First-principles data

Calculations on orthorhombic ScAsTe (space group Pnma, no. 62) with optB86b-vdW yield a calculated density of 6.19 g/cc and a ΔE vs. competing phases of -23 meV per atom.